r2SCAN meta-GGA gives Y2SeO6 in I-42m, no. 121 (at the lattice parameters of Y2SO6) a conduction-band effective mass of 0.74 m_e.